{"formula": "thenardite-type cadmium orthosilicate", "xc": "r2SCAN", "effective hole mass parallel to a [m_e]": 2.9, "hole effective mass along the c axis [m_e]": 3.6, "hole mass along the b-axis [m_e]": 4.2}
{"formula": "Cu2O8Sr5", "sg": "I4/mmm, #139", "xc": "r2SCAN", "in-plane (ab) hole effective mass [m_e]": 0.98, "hole effective mass along the c axis [m_e]": 8.3}
{"formula": "DyPmRb2Se4", "sg": "P2/m, #10", "xc": "r2SCAN+rVV10", "effective hole mass parallel to a [m_e]": 0.52, "hole mass along the b-axis [m_e]": 0.52, "out-of-plane hole effective mass (⊥ ab) [m_e]": 3.2}
{"formula": "C10H18O6Zn", "sg": "P21/c, #14", "xc": "r2SCAN+rVV10", "effective mass of holes at 3° to the a-axis [m_e]": 8.6}
{"formula": "AgNaO6P2", "sg": "C2/c, #15", "xc": "r2SCAN", "hole effective mass at 24° from [101] [m_e]": 4.5, "hole mass along the b-axis [m_e]": 6.5, "hole effective mass at 18° from [10−1] [m_e]": 6.9}
{"formula": "Mg7Mn5O12", "sg": "P3m1", "xc": "r2SCAN+U", "in-plane (ab) hole effective mass [m_e]": 4.8}
{"formula": "DyN2P", "sg": "Pmmn, #59", "xc": "r2SCAN", "hole effective mass along the c axis [m_e]": 0.33, "hole mass along the b-axis [m_e]": 1.5, "effective hole mass parallel to a [m_e]": 1.6}
{"formula": "Rb2Te3V", "sg": "P-1, #2", "xc": "r2SCAN+rVV10", "effective mass of holes at 3° to the a-axis [m_e]": 3.5, "hole effective mass at 11° from [1−1−1] [m_e]": 12, "hole effective mass at 22° from [01−1] [m_e]": 18}